With HSE06@PBE, we obtain for Hg2MgZn3Se6 in Cm a computed VBM–CBM gap of 1.47 eV.